Calculated properties

BLYP predicts that a neutral Sn-on-Si antisite (site 4 of 4) in SnSi4Ge5 in Cm (30-atom cell, from the pure elements) (remark: doubtful: it includes the strain energy of another functional's geometry) has a defect formation energy of 0.80 eV.
LDA gives LaYGa2O6 in I-42m an energy of formation of -3.01 eV per atom.
PBEsol gives Mn replacing Ge (Mn_Ge) (site 4 of 4) in ordered Si0.125Ge0.875 in Cmm2 (under -1% of biaxial strain in the (110) plane, 1 in 28) a lattice constant a of 7.913 Å, a lattice constant b of 8.048 Å, a lattice constant c of 5.595 Å, a mean distance from the doped site to its 4 nearest neighbours of 2.384 Å and a change in volume per atom of 0.212 %.
LDA gives Zn replacing Ga (Zn_Ga) (next to 3 As and 1 Sb) in Ga3AsSb2 in P3m1 (1 in 12) a density of states within about 0.4 eV of the Fermi level of 0.135 states/eV per atom.
r2SCAN gives a neutral O-site vacancy (V_O) (site 3 of 3) in In4O3Te3 in P1 (30-atom cell, from the pure elements) (remark: doubtful: the cell's symmetry or starting geometry may have kept it from a lower structure) a defect formation energy of 4.24 eV.
MACE-MPA-0 (machine-learned potential) predicts that the (001) surface of SrPtIn2 in Cmcm (15.7 Å film) has a surface energy of 0.74 J/m².
r2SCAN gives InSc3YN5(010) surface in Imm2 (6.9 Å film) an ionization potential of 3.80 eV.
LDA gives NiCo2Si6(10-10) surface in P-3m1 (13.0 Å film) a computed band gap of 0.00 eV.